DFT results

- tetragonal TlCuTe (P4/nmm, No. 129): DFT (r2SCAN) density 8.16 g/cm^3, decomposition energy (negative if stable) 56 meV/atom, cohesive energy (E_coh) 2.92 eV atom⁻¹
- full-Heusler Fe2TiGe: DFT (PBE) ΔHf -0.48 eV atom⁻¹
- rhombohedral BaSnPo2 (R-3m, No. 166): DFT (PBE) magnetic moment 0.00 μB/atom
- trigonal Li3YBi2 (P-3m1, No. 164): hybrid DFT (HSE06) computed smallest direct band-gap energy Eg,dir 1.11 eV